[rev-vdW-DF2] cyclo[CH2CH2CH2CH2CH2] adsorbed on N-terminated ε-TaN(10-11): shortest C-Ta distance (adsorbate C, surface Ta) = 2.70 angstrom, shortest H-Ta distance (adsorbate H, surface Ta) = 2.15 angstrom, maximum C-C bond length within the adsorbate = 1.55 angstrom